In2GaAlP4 (space group P-4m2), +1% equibiaxial strain in (001), other strain components zero
functional: r²SCAN
mean NN distance: 2.441 Å
shortest P nearest-neighbour distance: 2.402 Å
maximum first-shell bond length around phosphorus: 2.551 Å

HfZrTiN3 (space group P3m1)
functional: PBE
volume: 11.2 A^3/atom

MgZnSn2O6 (space group R3), +3.6% biaxial strain parallel to (0001)
functional: PBEsol
electron effective mass: 0.20 m_0

CuInO2 (space group R3m), under 1.5 GPa
functional: PBE+D3
calculated energy gap: 0.00 eV

Au2CuSn (space group F-43m), under 1.5 GPa
functional: SevenNet-0 (machine-learned potential)
volume: 18.0 A^3/atom

AlTaO4 (space group Cmmm)
functional: PBE
calculated energy gap: 1.91 eV

HgSn4S5 (space group I4/mmm), on the lattice of PbSn4S5
functional: PBEsol
DOS within ~0.2 eV of EF: 0.241 states/eV per atom

Rb3TiF7 (space group P4/mbm), -1.5% uniaxial strain along [100]
functional: HSE06
calculated minimum vertical band gap: 4.959 eV

Hg2SSe (space group P3m1), +2.4% equibiaxial strain in (0001), other strain components zero
functional: PET-OMat-S (machine-learned potential)
strain energy Es: 10.02 meV per atom
⟨σ∥⟩ (tension positive): 2.188 GPa

Na2NiCl4 (space group I4_1/amd), alternating spin-up and spin-down (001) planes
functional: HSE06
calculated energy gap: 0.00 eV

Zr3Si3N8 (space group R-3m)
functional: PBEsol
calculated energy gap: 0.96 eV

TiVO4 (space group P-42_1m), -1.5% biaxial strain parallel to (100)
functional: PBEsol
DOS within ~0.4 eV of EF: 0.391 states/eV per atom
spin polarization near the Fermi level: 80.24 %
largest local magnetic moment (spin contribution): 0.901 μB
⟨σ∥⟩ (tension positive): -4.342 GPa

Y3AlN4 (space group Cmmm)
functional: PBEsol
volume: 13.0 A^3/atom

AgWP2Se6 (space group C2)
functional: LDA
formation enthalpy: -0.01 eV per atom

KMo2AgC2 (space group P-6m2)
functional: PW91
DOS within ~0.2 eV of EF: 0.612 states/eV per atom

WMo (space group Cmmm), +2.4% equibiaxial strain in (100), other strain components zero
functional: LDA
remark: without LO-TO splitting
highest optical phonon frequency at Γ: 223 1/cm